{"formula": "clean tungsten (110) surface", "case": "reaction MoCl5 → MoCl4* + Cl* at a full inhibitor layer of butylamine (bound by BuNH2 → C4H10N* + ½ H2; 6.1 per nm²), less one molecule per cell,, 1.48 nm² cell", "xc": "r2SCAN+rVV10", "remark": "not checked against measurements; other bonds change too; the inhibitors move aside, over an unknown barrier; the top may be a constrained point on the way into the layer", "transition-state energy referenced to the reactants at infinite separation [eV]": -0.95, "ETS(inhibited) − ETS(uninhibited), each at its best site [eV]": 5.81}
{"formula": "clean ruthenium (0001) surface", "case": "reaction HfCp2Cl2 → C10H9Cl2Hf* + H* (by C-H scission; HfCp2Cl2 = dichlorobis(cyclopentadienyl)hafnium) at a full inhibitor layer of butanethiol (bound by BuSH → C4H9S* + ½ H2; 5.7 per nm²), 1.57 nm² cell", "xc": "optB88-vdW//r2SCAN+rVV10", "remark": "not checked against measurements; a surface atom is drawn up, over an unknown barrier; from a constrained structure, not a true saddle; the inhibitors move aside, over an unknown barrier", "transition-state energy referenced to the reactants at infinite separation [eV]": 6.12, "activation barrier relative to the adsorbed state [eV]": 6.84, "ETS(inhibited) − ETS(uninhibited), each at its best site [eV]": 7.50}
{"formula": "amorphous SiO2 film surface with an areal OH density of 4.1/nm²", "case": "reaction Mo(cht)(CO)3 → Mo(cht)(CO)2* + CO (Mo(cht)(CO)3 = tricarbonyl(cycloheptatriene)molybdenum) at a full inhibitor layer of trimethoxy(propyl)silane (bound by Si(nPr)(OMe)3 + H* → SiC5H13O2* + CH4O; 2.8 per nm²), less one molecule per cell,, 1.45 nm² cell", "xc": "optB88-vdW//r2SCAN+rVV10", "remark": "not checked against measurements; from a constrained structure, not a true saddle; one patch of a glass that a learned potential made; the slab has a lower form", "transition-state energy referenced to the reactants at infinite separation [eV]": 0.27, "activation barrier relative to the adsorbed state [eV]": 1.50, "ETS(inhibited) − ETS(uninhibited), each at its best site [eV]": -0.15}
{"formula": "amorphous Si3N4 film surface with NH2 and NH site densities of 4.3 and 4.3 nm⁻², respectively", "case": "reaction N-H* + Ru(EtCp)2 → N-Ru(EtCp)* + EtCpH (Ru(EtCp)2 = bis(ethylcyclopentadienyl)ruthenium) at a full inhibitor layer of acetylacetone (enol) (bound by Hacac + NH2* → C5H7O2* + NH3; 3.4 per nm²), less one molecule per cell,, 1.16 nm² cell", "xc": "ωB97M-V//r2SCAN+rVV10", "remark": "not checked against measurements; its edge-sharing tetrahedra may be unusually reactive; one patch of a glass that a learned potential made; the slab has a lower form", "transition-state energy referenced to the reactants at infinite separation [eV]": 2.74, "activation barrier relative to the adsorbed state [eV]": 3.68, "ETS(inhibited) − ETS(uninhibited), each at its best site [eV]": 0.76, "ΔE_rxn (separated reactants → adsorbed products) [eV]": 1.89, "overall reaction energy, separated reactants to separated products [eV]": 2.54}
{"formula": "amorphous HfO2 with 6.7 OH per nm²", "case": "reaction Hf(NEtMe)4 → HfC12H32N4(H)* (in which the surface's O-H bond parts, with what it took from the surface in brackets; Hf(NEtMe)4 = tetrakis(ethylmethylamido)hafnium) at a full inhibitor layer of acetylacetone (enol) (bound by Hacac + OH* → C5H7O2* + H2O; 3.3 per nm²), 1.19 nm² cell", "xc": "ωB97M-V//r2SCAN+rVV10", "remark": "not checked against measurements; one patch of a glass that a learned potential made", "transition-state energy referenced to the reactants at infinite separation [eV]": 0.46, "ETS(inhibited) − ETS(uninhibited), each at its best site [eV]": 2.11}
{"formula": "amorphous Al2O3 film surface with an areal OH density of 7.2/nm²", "case": "reaction O-H* + Mo(NMe2)4 → O-Mo(NMe2)3* + HNMe2 (Mo(NMe2)4 = tetrakis(dimethylamido)molybdenum) at a full inhibitor layer of (dimethylamino)trimethylsilane (bound by SiMe3(NMe2) + H* → SiC3H9* + C2H7N; 2.7 per nm²), 1.11 nm² cell", "xc": "HSE06-D3(BJ)//r2SCAN+rVV10", "remark": "not checked against measurements; one patch of a glass that a learned potential made; the slab has a lower form", "transition-state energy referenced to the reactants at infinite separation [eV]": 1.90, "activation barrier relative to the adsorbed state [eV]": 2.65, "ETS(inhibited) − ETS(uninhibited), each at its best site [eV]": 2.92, "ΔE_rxn (separated reactants → adsorbed products) [eV]": 1.40, "overall reaction energy, separated reactants to separated products [eV]": 1.85}
{"formula": "clean TiN (100) facet", "case": "reaction [C4H10N]* + Ru(tmm)(CO)3 → [C4H10N]Ru(tmm)(CO)2* + CO (Ru(tmm)(CO)3 = tricarbonyl(trimethylenemethane)ruthenium) at a full inhibitor layer of butylamine (bound by BuNH2 → C4H10N* + ½ H2; 5.6 per nm²), 1.78 nm² cell", "xc": "optB88-vdW//r2SCAN+rVV10", "remark": "not checked against measurements; from a constrained structure, not a true saddle", "transition-state energy referenced to the reactants at infinite separation [eV]": 3.51}